Calculated properties

We ran HSE06 + spin-orbit coupling on the InGaAs (In fraction 0.875)/Al0.625Ga0.375As0.625Sb0.375 heterojunction on a (001) In0.375Al0.625As substrate and found that its ΔEc (second layer relative to the first layer) is 1.11 eV, its ΔEv (first layer relative to the second layer) is 0.114 eV, its calculated bandgap of the first layer is 0.376 eV and its calculated bandgap of the second layer is 1.60 eV.
We ran HSE06 + spin-orbit coupling on the InGaAs (In fraction 0.6875)/InAlAs (In fraction 0.4375) heterojunction on a (001) In0.25Ga0.75As substrate and found that its ΔEc (second layer relative to the first layer) is 0.736 eV, its ΔEv (first layer relative to the second layer) is 0.390 eV, its calculated bandgap of the first layer is 0.505 eV and its calculated bandgap of the second layer is 1.63 eV.
We ran a dielectric-dependent hybrid + spin-orbit coupling on PbGeO3/NaSbO3 on SrGeO3(001) (remark: this method failed a lab check: barrier for electrons) and found that its ΔEc (second layer relative to the first layer) is 1.22 eV.
We ran HSE06 + spin-orbit coupling on the Ge/GaAsP (P fraction 0.375) heterojunction on a (110) GaAs substrate (remark: this method failed a lab check: barrier for electrons) and found that its ΔEc (second layer relative to the first layer) is 0.142 eV.